Computed values

When a C atom (in C7H15N2, which has no bond to the surface; bonded to H and 2 C) of reacted N,N'-dimethyl-2,4-pentanediimine (enamine) (turned into C7H15N2 (with H from the slab, with no bond to the surface)) on low-cristobalite SiO2 (101) facet terminated by single silanols at 4.9/nm² (adsorbate coverage of 0.61 per nm²) is calculated with r²SCAN ΔSCF on r²SCAN+rVV10 geometries (remark: not checked against measurements; other products may be lower), the core-level C 1s binding-energy shift (relative to C bonded to H and 2 C in gaseous Hnacnac) is 1.19 eV, the initial-state part of the C 1s shift (relative to C bonded to H and 2 C in gaseous Hnacnac) is 1.79 eV and the final-state (screening) part of the C 1s shift (relative to C bonded to H and 2 C in gaseous Hnacnac) is -0.60 eV.